Calculated properties

Formula, Space group, Theory, Result
MoLiCsF6, C2, r2SCAN+U, hole effective mass at 5° from [10−1] 23 mₑ
ReEu2CaO6, P21/c, DFT-r2SCAN, "resistivity × MFP, worst axis 186 ×10⁻¹⁶ Ω m²; current spin polarization 100 %"
NpLa2S5, Pnma, DFT-r2SCAN, ⟨q_Bader⟩(La) 1.93 e; ⟨q_Bader⟩(Np) 2.06 e; ⟨q_Bader⟩(S) -1.19 e
Ag2TeBr6, R-3, r2SCAN+rVV10, effective mass of electrons 2.20 mₑ